Computed values

Compound & Symmetry & Case & Method & Theoretical bandgap [eV] & observed \\
\hline
intermetallic ZrNi5 & Cmmm, orthorhombic & [010] axis strained uniaxially by +0.8% & HSE06 & 0.00 & unstrained ZrNi5 (AuBe5 type, F-43m): band gap = 0 eV (a metal, no gap) \\
K2LaAgI6 & P-3m1 & - & DSH & 4.75 & - \\
B19 RhMo & Pmma, orthorhombic & [010] axis strained uniaxially by +1.2% & HISS & 0.00 & unstrained RhMo (phase not stated): band gap = 0 eV (a metal, no gap) \\
PCl3 & P-1, triclinic & - & GW (G0W0 from PBE) & 5.77 & - \\
CaLaSi2 & Cmcm & on the lattice of BaLaSi2 & HISS & 0.00 & - \\
zinc indium aluminum sulfide ZnInAlS4 & I-4, tetragonal & - & rev-vdW-DF2 & 2.03 & - \\
cesium potassium fluoride CsK4F5 & C2/m, monoclinic & - & r²SCAN50+SOC & 11.42 & - \\
MgCd3Te2SSe & Pm & - & PBEsol & 0.92 & - \\
niobium boride Nb3B4 & Immm, orthorhombic & - & PBEsol & 0.00 & band gap = 0 eV (metallic, no gap) \\
hafnium platinum sulfide HfPt3S8 & P-3m1, trigonal & - & HISS+SOC & 1.28 & - \\
intermetallic YSc3Hf4Ag4 & Cm, monoclinic & - & AM05 & 0.00 & - \\
gadolinium gallium oxide GdGa3O6 & R3, rhombohedral & [0001] axis strained uniaxially by +2.4% & RS-DDH & 4.80 & - \\